Calculated properties

r2SCAN+U+rVV10 predicts that Cd1 I7 Mn1 W1 (C2/m, #12) has a magnetic moment of 0.00 μB per atom.
hybrid DFT (HSE06) predicts that Ba1 Bi1 Na1 (F-43m, #216) has a computed band gap of 1.23 eV.